Calculated properties

amorphous Si₃N₄ with 4.3 NH₂ and 4.3 NH per 100 Å² of surface, reaction N-H* + MoO2Cl2 → N-MoO2Cl* + HCl at a full inhibitor layer of 2,2,6,6-tetramethyl-3,5-heptanedione (enol) (bound by Hthd + NH2* → C11H19O2* + NH3; 1.7 per nm²), 10 Pa gas pressure, 1.16 nm² cell / transition-state theory on r²SCAN+rVV10 (remark: not checked against measurements; from a constrained structure, not a true saddle; its edge-sharing tetrahedra may be unusually reactive; one patch of a glass that a learned potential made; the slab has a lower form; with estimated vibrations) / Arrhenius activation energy of the reaction from the adsorbed state at 400 °C 1.58 eV / log10 of the prefactor of the reaction from the adsorbed state in s⁻¹ at 400 °C 12.4 / base-10 logarithm of the unimolecular rate constant from the adsorbed state in s⁻¹ at 400 °C 0.5 / log10 γ (γ = reaction probability per collision) at 400 °C -14.0
Si0.5Ge0.5(100)-(2×1), with one Cl on each dimer atom, reaction Cl* + SiH4 → H* + SiH3Cl, 1.22 nm² cell, gas at 10 Pa / transition-state theory on optB88-vdW//r²SCAN+rVV10 (remark: r2SCAN+rVV10 missed its lab check on sticking probabilities; one random arrangement of the alloy) / Arrhenius activation energy of the reaction from the adsorbed state at 250 °C 1.21 eV / base-10 logarithm of the unimolecular rate constant from the adsorbed state in s⁻¹ at 250 °C -1.1 / log10 of the rate constant of the reverse reaction in s⁻¹ at 250 °C 1.2 / log10 γ (γ = reaction probability per collision) at 250 °C -13.4